revTPSS run on γ′-Fe4N (Pm-3m) (remark: doubtful: it includes the strain energy of another functional's geometry) finished: E_f = 0.01 eV per atom [expt.: formation enthalpy -10.46 kJ/mol]
MACE-MPA-0 (machine-learned potential) run on trigonal GeSi2 (#156) finished: E_f = 0.01 eV per atom
PET-OMat-S (machine-learned potential) run on orthorhombic ordered Ta0.5Nb0.5C (#25) finished: E_f = -0.19 eV per atom
DFT-PBE run on Pb2HfTiO6 (Fm-3m) (remark: doubtful: it includes the strain energy of another functional's geometry) finished: E_f = -2.35 eV per atom
DFT-PBE run on monoclinic In7P5As2 (#5), ordered C2 structure with 52% unlike-atom pairs (remark: doubtful: it includes the strain energy of another functional's geometry) finished: E_f = -0.25 eV per atom
LDA+SOC run on hexagonal ordered Ta0.5Nb0.5P (#187) (remark: doubtful: it includes the strain energy of another functional's geometry) finished: E_f = -0.65 eV per atom
DFT-PBEsol run on ZrTiTaN3 (P-3m1), P-3m1 order with 0% unlike pairs finished: E_f = -1.65 eV per atom
DFT-PBEsol run on trigonal HfTaMoC3 (#164), ordered P-3m1 structure with 0% unlike-atom pairs finished: E_f = -0.55 eV per atom
DFT-PBE run on MgSnZn2O4 (C2/m) finished: E_f = -1.43 eV per atom
DFT-PBE run on orthorhombic TiNbRh4Al2 (#25) (remark: doubtful: it includes the strain energy of another functional's geometry) finished: E_f = -0.61 eV per atom
DFT (LDA) run on tetragonal Nb2HfO6 (#136) (remark: doubtful: it includes the strain energy of another functional's geometry) finished: E_f = -3.26 eV per atom
PET-OMat-S (machine-learned potential) run on Heusler MnNi2Ge finished: E_f = -0.24 eV per atom
SevenNet-l3i5 (machine-learned potential) run on hexagonal GaBN2 (#187) (remark: doubtful: it includes the strain energy of another functional's geometry) finished: E_f = 0.05 eV per atom
PET-MAD-S 1.6 (machine-learned potential) run on ordered W0.5Mo0.5S2, 2D sheet finished: E_f = -0.80 eV per atom
PBE+U run on Sr4WCr3O12 (P4/mmm) finished: E_f = -2.75 eV per atom
PBE+U run on orthorhombic europium(II) metaborate (EuB2O4) (#60) finished: E_f = -3.09 eV per atom